Relaxed structures from a DFT study of Hf at the Σ3 (112)[1-10] symmetric tilt grain boundary in fcc Cu

They can include metastable forms and reference structures, such as a clean host or a free molecule. Learned potentials proposed many of the starting structures, and made any amorphous part.

A slab (Cu231Hf), relaxed in r2SCAN with the first 20 atoms held:
232
Lattice="5.0567 6.1932 0 -5.0567 6.1932 0 0 0 54.39" pbc="T T F"
Cu -2.526 3.67 26.237
Cu 0.003 3.67 26.237
Cu 2.531 3.67 26.237
Cu 0.003 9.863 26.237
Cu -3.79 5.796 26.675
Cu -1.262 5.796 26.675
Cu 1.267 5.796 26.675
Cu 3.795 5.796 26.675
Cu -1.262 1.969 27.656
Cu 1.267 1.969 27.656
Cu -1.262 8.162 27.656
Cu 1.267 8.162 27.656
Cu 0.003 0.103 28.703
Cu -1.262 4.193 28.675
Cu 1.267 4.193 28.675
Cu -2.526 6.297 28.703
Cu 0.003 6.297 28.703
Cu 2.531 6.297 28.703
Cu -1.262 10.386 28.675
Cu 1.267 10.386 28.675
Cu -1.276 10.187 6.211
Cu 1.349 3.613 6.423
Cu -1.276 3.68 6.444
Cu 1.157 9.807 6.423
Cu -2.592 5.647 7.056
Cu 0.041 5.648 7.055
Cu 2.499 5.797 7.089
Cu 0.006 11.989 7.089
Hf -1.274 7.9 7.384
Cu -1.275 1.617 7.746
Cu 1.188 1.588 7.776
Cu 1.319 7.781 7.776
Cu -2.54 3.661 8.548
Cu -0.014 3.662 8.547
Cu 2.507 3.746 8.55
Cu -0.004 9.94 8.55
Cu -1.277 5.784 9.242
Cu -3.785 5.796 9.284
Cu 1.231 5.796 9.284
Cu 3.779 5.805 9.262
Cu -2.527 7.867 9.947
Cu -0.025 7.867 9.948
Cu -0.018 1.655 10.01
Cu 2.523 7.848 10.01
Cu -1.276 3.73 10.729
Cu 1.25 3.728 10.726
Cu -1.276 9.934 10.715
Cu 1.255 9.921 10.726
Cu -2.536 5.801 11.452
Cu -0.015 5.8 11.452
Cu 2.515 5.794 11.459
Cu -0.009 11.988 11.459
Cu -1.275 1.662 12.194
Cu 1.258 1.669 12.185
Cu -1.275 7.862 12.165
Cu 1.249 7.862 12.186
Cu -2.54 3.731 12.911
Cu -0.009 3.731 12.91
Cu 2.523 3.729 12.912
Cu -0.014 9.923 12.912
Cu -3.801 5.795 13.646
Cu -1.273 5.796 13.641
Cu 1.254 5.795 13.646
Cu 3.783 5.792 13.652
Cu -0.009 1.665 14.374
Cu -2.534 7.858 14.37
Cu -0.011 7.858 14.37
Cu 2.521 7.858 14.374
Cu -1.272 3.728 15.097
Cu 1.257 3.728 15.101
Cu -1.271 9.919 15.106
Cu 1.257 9.921 15.101
Cu -2.533 5.79 15.834
Cu -0.009 5.79 15.835
Cu 2.52 5.791 15.835
Cu -0.005 11.984 15.835
Cu -1.27 1.661 16.563
Cu 1.258 1.661 16.558
Cu -1.27 7.854 16.562
Cu 1.257 7.854 16.558
Cu -2.533 3.723 17.294
Cu -0.007 3.724 17.294
Cu 2.522 3.724 17.297
Cu -0.005 9.918 17.296
Cu -3.796 5.785 18.024
Cu -1.269 5.786 18.027
Cu 1.259 5.785 18.024
Cu 3.788 5.786 18.022
Cu -0.003 1.658 18.746
Cu -2.533 7.851 18.746
Cu -0.003 7.852 18.746
Cu 2.524 7.852 18.746
Cu -1.267 3.722 19.495
Cu 1.26 3.721 19.495
Cu -1.267 9.915 19.494
Cu 1.262 9.915 19.495
Cu -2.531 5.782 20.212
Cu -0.002 5.782 20.212
Cu 2.527 5.783 20.21
Cu -0.003 11.976 20.211
Cu -1.266 1.656 20.928
Cu 1.263 1.656 20.93
Cu -1.266 7.849 20.927
Cu 1.263 7.848 20.93
Cu -2.529 3.717 21.703
Cu -0.001 3.717 21.703
Cu 2.527 3.717 21.702
Cu -0.001 9.911 21.702
Cu -3.793 5.774 22.392
Cu -1.264 5.774 22.392
Cu 1.265 5.774 22.392
Cu 3.792 5.774 22.392
Cu 0.001 1.652 23.104
Cu -2.527 7.845 23.104
Cu 0 7.845 23.104
Cu 2.529 7.845 23.104
Cu -1.263 3.711 23.931
Cu 1.266 3.711 23.931
Cu -1.263 9.904 23.931
Cu 1.266 9.904 23.931
Cu -2.526 5.763 24.555
Cu 0.002 5.763 24.555
Cu 2.531 5.763 24.556
Cu 0.002 11.956 24.556
Cu -1.261 1.648 25.265
Cu 1.268 1.648 25.265
Cu -1.261 7.842 25.267
Cu 1.267 7.841 25.266
Cu 0.004 2.362 29.82
Cu -2.525 8.556 29.82
Cu 0.004 8.556 29.82
Cu 2.532 8.555 29.82
Cu -3.788 6.602 30.742
Cu -1.26 6.602 30.742
Cu 1.268 6.602 30.742
Cu 3.797 6.602 30.741
Cu -2.523 4.518 31.045
Cu 0.005 4.518 31.045
Cu 2.534 4.518 31.046
Cu 0.005 10.711 31.045
Cu -1.259 2.547 32.007
Cu 1.269 2.546 32.007
Cu -1.259 8.74 32.007
Cu 1.269 8.74 32.007
Cu 0.004 0.489 32.82
Cu -2.524 6.682 32.82
Cu 0.004 6.682 32.82
Cu 2.532 6.682 32.82
Cu -1.261 4.619 33.362
Cu 1.267 4.619 33.362
Cu -1.261 10.812 33.363
Cu 1.267 10.812 33.362
Cu 0.003 2.58 34.196
Cu -2.526 8.774 34.196
Cu 0.003 8.774 34.196
Cu 2.531 8.774 34.196
Cu -3.791 6.702 34.952
Cu -1.262 6.702 34.952
Cu 1.266 6.702 34.952
Cu 3.794 6.702 34.952
Cu -2.528 4.641 35.606
Cu 0.001 4.641 35.606
Cu 2.529 4.641 35.606
Cu 0.001 10.834 35.606
Cu -1.264 2.585 36.382
Cu 1.264 2.585 36.382
Cu -1.264 8.778 36.382
Cu 1.264 8.778 36.382
Cu -0.001 0.516 37.119
Cu -2.53 6.71 37.119
Cu -0.001 6.71 37.119
Cu 2.527 6.71 37.119
Cu -3.795 4.649 37.819
Cu -1.266 4.649 37.819
Cu 1.262 4.649 37.819
Cu 3.79 4.649 37.819
Cu -0.002 2.587 38.568
Cu -2.53 8.781 38.568
Cu -0.002 8.781 38.568
Cu 2.526 8.781 38.568
Cu -3.796 6.715 39.301
Cu -1.267 6.715 39.301
Cu 1.261 6.715 39.301
Cu 3.79 6.715 39.301
Cu -2.533 4.653 40.019
Cu -0.004 4.653 40.019
Cu 2.524 4.653 40.019
Cu -0.004 10.846 40.019
Cu -1.269 2.591 40.754
Cu 1.259 2.591 40.754
Cu -1.269 8.785 40.754
Cu 1.259 8.785 40.754
Cu -0.006 0.525 41.486
Cu -2.534 6.719 41.486
Cu -0.006 6.719 41.486
Cu 2.522 6.719 41.486
Cu -3.799 4.656 42.216
Cu -1.27 4.656 42.216
Cu 1.258 4.656 42.216
Cu 3.786 4.656 42.216
Cu -0.006 2.594 42.943
Cu -2.535 8.787 42.943
Cu -0.006 8.787 42.943
Cu 2.522 8.787 42.943
Cu -3.8 6.722 43.674
Cu -1.272 6.722 43.674
Cu 1.257 6.722 43.674
Cu 3.785 6.722 43.674
Cu -2.537 4.653 44.411
Cu -0.009 4.653 44.411
Cu 2.52 4.653 44.411
Cu -0.009 10.846 44.411
Cu -1.274 2.597 45.13
Cu 1.254 2.597 45.13
Cu -1.274 8.79 45.13
Cu 1.254 8.79 45.13
Cu -0.01 0.497 45.843
Cu -2.538 6.69 45.843
Cu -0.01 6.69 45.843
Cu 2.518 6.69 45.843
Cu -1.274 4.638 46.642
Cu 1.254 4.638 46.642
Cu 3.783 4.638 46.642
Cu 1.254 10.832 46.642
Cu -0.009 2.595 47.297
Cu -2.538 8.788 47.297
Cu -0.009 8.788 47.297
Cu 2.519 8.788 47.297
Cu -3.802 6.762 47.926
Cu -1.273 6.762 47.926
Cu 1.255 6.762 47.926
Cu 3.783 6.762 47.926
